crystal; symmetry; functional; remark; result; experimental value
CsCl-type thallium chloride; -; HSE; -; "calculated least direct gap 2.73 eV; calculated band gap with spin-orbit coupling 2.22 eV; calculated least direct gap with spin-orbit coupling 2.56 eV"; smallest direct gap 3.42 eV, band gap 3.2 eV (cubic)
Pr4O4(AsO4)Br; P42/m, #84; HSE; 4f levels left out; calculated least direct gap 5.61 eV; -
AcSnRuO6; P-31c, #163; HSE; -; calculated least direct gap 2.85 eV; -
KBiCrCl6; C2/c, #15; HSE; -; "calculated least direct gap 3.17 eV; calculated band gap with spin-orbit coupling 2.94 eV"; -
SrAl4Sb2O12; I4/m, #87; HSE; -; "calculated least direct gap 5.30 eV; calculated band gap with spin-orbit coupling 5.30 eV; calculated least direct gap with spin-orbit coupling 5.30 eV"; -
Zn3FeO4; Amm2; HSE; -; calculated least direct gap 0.56 eV; -
SrTcH9; P63/mmc, #194; HSE; -; "calculated least direct gap 4.29 eV; calculated band gap with spin-orbit coupling 4.21 eV"; -
silver(II) fluorosulfate; P21/c, #14; HSE; -; calculated least direct gap 2.29 eV; -
Ba4SiAs4; P-43n, #218; r2SCAN+rVV10; -; calculated least direct gap 1.24 eV; -
K6HF5; C2/m, #12; HSE; -; "calculated least direct gap 5.99 eV; calculated band gap with spin-orbit coupling 5.81 eV"; -
Bi(SO3)F; P21/m, #11; HSE; -; "calculated least direct gap 4.68 eV; calculated band gap with spin-orbit coupling 3.56 eV; calculated least direct gap with spin-orbit coupling 3.58 eV"; -
BiSc3S6; P21/m, #11; GW (G₀W₀@r2SCAN); -; "calculated least direct gap 2.78 eV; quasiparticle weight at valence top 0.76; quasiparticle weight at conduction bottom 0.75; calculated band gap with spin-orbit coupling 2.49 eV; calculated least direct gap with spin-orbit coupling 2.57 eV"; -
SnGe2Si; I-42d, #122; GW (G₀W₀@r2SCAN); -; "calculated least direct gap 1.13 eV; quasiparticle weight at valence top 0.77; quasiparticle weight at conduction bottom 0.77; calculated band gap with spin-orbit coupling 0.93 eV; calculated least direct gap with spin-orbit coupling 1.04 eV"; -
AuIn2PuO8; C2/m, #12; HSE; -; calculated least direct gap 2.06 eV; -
Ti3V2Sb(PO4)6; R3, #146; HSE; -; "calculated least direct gap 1.65 eV; calculated band gap with spin-orbit coupling 1.64 eV"; -
C20H20I3N4O2Re; P-1, #2; HSE; -; "calculated least direct gap 2.74 eV; calculated band gap with spin-orbit coupling 2.71 eV; calculated least direct gap with spin-orbit coupling 2.77 eV"; -
C18H18O; P21, #4; HSE; -; "calculated least direct gap 3.57 eV; calculated band gap with spin-orbit coupling 3.49 eV"; -
Mg2MnSnO6; R3, #146; HSE; -; "calculated least direct gap 3.61 eV; calculated band gap with spin-orbit coupling 3.38 eV"; -
KH7C3O3; C2/m, #12; HSE; -; "calculated least direct gap 6.06 eV; calculated band gap with spin-orbit coupling 5.52 eV"; -
CuCdSnO4; Imma; HSE; -; "calculated least direct gap 2.52 eV; calculated band gap with spin-orbit coupling 2.52 eV"; -
NaFeBr4; Pnma, #62; r2SCAN+U+rVV10; -; calculated least direct gap 2.31 eV; -
CsRb2MoF6; P21/c, #14; HSE; -; calculated least direct gap 3.88 eV; -
CuZn(OH)3Cl; P21/m, #11; HSE; -; calculated least direct gap 4.08 eV; -
K3CeDy3Se8; R-3m, #166; HSE; 4f levels left out; calculated least direct gap 2.04 eV; -
Sr(OH)2; Pnma; HSE; -; "calculated least direct gap 6.08 eV; calculated band gap with spin-orbit coupling 5.92 eV"; -
Cs2MgZnCl6; R-3m, #166; HSE; -; "calculated least direct gap 4.99 eV; calculated band gap with spin-orbit coupling 4.99 eV"; -
magnesium hexafluorogermanate; P312, #149; HSE; -; "calculated least direct gap 8.68 eV; calculated band gap with spin-orbit coupling 8.54 eV"; -
CaLuAl3O7; P21; r²SCAN; -; calculated least direct gap 4.97 eV; -
B2 strontium oxide; -; HSE; -; "calculated least direct gap 4.39 eV; calculated band gap with spin-orbit coupling 4.33 eV"; SrO (NaCl type, Fm-3m): smallest direct gap 5.79 eV (single crystal, 2 K, direct gap at X point), band gap 6.0 eV (approximate)
KSrPSe4; P21/m, #11; HSE; -; "calculated least direct gap 2.49 eV; calculated band gap with spin-orbit coupling 2.49 eV"; -
YRhTeO6; P-31c, #163; HSE; -; "calculated least direct gap 4.20 eV; calculated band gap with spin-orbit coupling 4.06 eV; calculated least direct gap with spin-orbit coupling 4.17 eV"; -
BaEuPBr; R3m, #160; HSE; -; calculated least direct gap 1.18 eV; -